With DFT-PBEsol, we obtain for V substituting for Ag in AgAlO2 in P63/mmc (1 in 8) a substitution energy E_sub of 0.54 eV.

Calculations on a lithium atom occupying a tin lattice site (Li(Sn)) in K2NiF4-type barium orthostannate (sublattice concentration 1/5) with DFT-r2SCAN (remark: doubtful) yield a substitution energy E_sub of 5.81 eV.

Calculations on the (100) facet of LaGa2Al4 in Cmmm (slab thickness = 6.3 Å) with DFT-HSE06 yield a workfunction of 3.99 eV.

Calculations on CoPt2Cu4 in P1 with MACE-MPA-0 (machine-learned potential) yield a formation enthalpy of -0.04 eV atom⁻¹.

Calculations on Ca3Pt3NiPd2Ge6 in F222 with DFT-PBEsol yield a calculated energy gap of 0.00 eV.

Calculations on Au3Sn2Bi2 in C2/m with r2SCAN+rVV10 yield a DOS within ~0.4 eV of E_F of 0.374 states/eV per atom.

Calculations on a neutral nickel-on-niobium antisite (Ni(Nb)) in NbNi2Al in P6_3/mmc (32-atom supercell, elemental reference states) with DFT-r2SCAN yield a formation energy of 1.98 eV.

With DFT-r2SCAN, we obtain for the (001) facet of Zr2InN in Cmcm (slab thickness = 4.6 Å) a DOS within ~0.2 eV of E_F of 0.537 states/eV per atom.

With DFT-r2SCAN, we obtain for a hydrogen atom occupying an oxygen lattice site (H(O)) in scheelite-type calcium molybdate in I4_1/a (sublattice concentration 1/16) (remark: doubtful: two programs disagree under PBEsol) a largest atomic spin magnetic moment of 0.459 Bohr magnetons.

With MS-PBEl, we obtain for Ba2Ti5O9 in P4/mmm a DOS within ~0.4 eV of E_F of 0.328 states/eV per atom.

Calculations on Bi substituting for Te (next to 3 Hf) in a sheet of Hf2TiSe2Te4 (1 in 12) with r2SCAN+D3(BJ)-ATM yield a workfunction of 5.08 eV.

Calculations on the (10-11) facet of Y4SeS2 in R-3m (slab thickness = 16.6 Å) with DFT-HSE06 yield a calculated energy gap of 0.00 eV.

Calculations on BaPbFeNbO6 in F-43m with SCAN0 yield a net spin moment of 0.50 μB/atom.

Calculations on a film with its surfaces parallel to the (11-20) planes of RbMgCrBr6 (about 10 Å thick, with iodine in place of the outermost bromine) with WC yield a net spin moment of 0.33 μB/atom.

Calculations on a neutral tin vacancy (V(Sn)) in TiNb2Sn in P4_2/mmc (supercell of 32 atoms) with DFT-r2SCAN yield a mean radial shift ⟨Δr⟩ of the defect's first neighbours (negative if inward) of -0.035 Å and a largest displacement of a host atom of 0.057 Å.

Calculations on MgZn2S3 in Cmc21 with MACE-MPA-0 (machine-learned potential) yield a volume of 21.2 Å^3/atom.

Calculations on the (110) facet of TiCoNiZn in F-43m (slab thickness = 6.1 Å) with DFT (LDA) yield a workfunction of 4.75 eV.

Calculations on Ta2TiC2Si in I4mm with DFT-r2SCAN yield a DOS within ~0.4 eV of E_F of 0.284 states/eV per atom.

Calculations on Au substituting for Rh in SrRhZnIn in R3m (1 in 8) with DFT-r2SCAN yield a substitution energy E_sub of -0.27 eV.

With DFT-r2SCAN, we obtain for the (110) facet of CaMgAu2 in P4/mmm (slab thickness = 12.1 Å) (remark: doubtful) a DOS within ~0.2 eV of E_F of 0.497 states/eV per atom.

Calculations on a neutral Pb vacancy (site 2 of 2) in Pb4CdS5 in Immm (30-atom cell, from the pure elements) with DFT-r2SCAN yield a formation energy of 2.52 eV.

Calculations on the (100) surface of CoPd5 in Cmmm (3.8 Å film) with DFT-HSE06 yield a net spin moment of 0.59 μB/atom.

With DFT-HSE06, we obtain for a sheet of MnSeTe in P3m1 (1 layer) (remark: doubtful) a workfunction of 4.87 eV.

With r2SCAN+SOC, we obtain for a neutral barium vacancy (V(Ba)) in BaSi (barium monosilicide) in Pnma (32-site supercell, μ_Si at the Si-rich limit) a formation energy of 1.06 eV.

With DFT-HSE06, we obtain for the (010) facet of Sc4AsTe4 in C2/m (slab thickness = 4.0 Å) a calculated energy gap of 0.00 eV.

Calculations on a selenium atom occupying a tellurium lattice site (Se(Te)) (site 3 of 6) in CdHg3Zn2Te6 in Pm (sublattice concentration 1/12) with DFT-r2SCAN yield a lattice parameter along the a axis of 7.830 Å, a b lattice parameter of 4.504 Å, a c-axis lattice parameter of 11.05 Å, an average distance from the dopant site to its 4 nearest neighbors of 2.673 Å and a per-atom volume change ΔV/V_0 of -1.483 %.

With vdW-DF, we obtain for a lanthanum atom occupying a strontium lattice site (La(Sr)) in SrNi2Si2N in I4/mmm (sublattice concentration 1/5) (remark: doubtful: it includes the strain energy of another functional's geometry) a substitution energy E_sub of -0.41 eV.

Calculations on CsRbMg2P2 in P4mm with TASK yield an effective mass of electrons of 0.43 m₀.

Calculations on the (111) facet of L12 Pd3Cu (slab thickness = 11.0 Å) with DFT-PBEsol yield a DOS within ~0.2 eV of E_F of 1.104 states/eV per atom.

With DFT-r2SCAN, we obtain for the (100) facet of BiVO4 (bismuth vanadate) in C2 (slab thickness = 9.5 Å) a specific surface energy of 0.44 J/m².

Calculations on the (010) facet of SrAg2InGa in Imm2 (slab thickness = 4.5 Å) with DFT-r2SCAN yield a calculated energy gap of 0.00 eV.

Calculations on Ta12Cr in R-3m with HSE12 yield a DOS within ~0.4 eV of E_F of 0.436 states/eV per atom.